First-principles data

rutile TiO2 in No. 136, Ru substitutional on Ti, charge +1, spin 3/2, about D2h symmetry, nucleus: Ru with 6 O at 1.92 to 1.96 Å, part of the defect and with the most spin
functional: DD-PBE0 on HSE06 geometries
remark: transition-metal guests' couplings missed their lab check; the orbital term is left out, and may be large
¹⁰¹Ru isotropic hyperfine constant: 62.4 MHz
¹⁰¹Ru anisotropic hyperfine constant b (A∥ = a + 2b): 1.15 MHz

GaP, Ru substitutional on Ga, charge -1, spin 1, about C3v symmetry, nucleus: Ru with 4 P at 2.27 to 2.32 Å, part of the defect and with the most spin
functional: r2SCAN on HSE06 geometries
remark: transition-metal guests' couplings missed their lab check; the ground state is unsure; the orbital term is left out, and may be large
¹⁰¹Ru isotropic hyperfine constant: 40.8 MHz
¹⁰¹Ru anisotropic hyperfine constant b (A∥ = a + 2b): 15.5 MHz